Computed values

Pd at the bcc Mo Σ9 (221)[1-10] symmetric tilt GB, one impurity atom per 0.89 nm²; r²SCAN (remark: not checked against measurements); surface segregation energy from a substitutional site in bulk Mo, solute at its most stable site on either fracture surface (negative if bound) -1.97 eV